First-principles data

[SCAN] BaPt3B (space group P4mm): density of states within about 0.2 eV of the Fermi energy = 0.449 states/eV per atom